Computed values

- clean HfN(100) surface after uptake of 29.4 F atoms/nm², surface area of 0.81 nm² per cell: r2SCAN+rVV10 (remark: a rebuilt layer, which a real surface needn't reach; from a provisional projection; the slab may be too thin) average Hf-N back-bond ICOHP before surface modification (bonds that stay intact, surface Hf that receives 3 added F) -3.83 eV, mean ICOHP of the intact Hf–N back bonds after modification, for surface Hf bonded to 3 added F -4.32 eV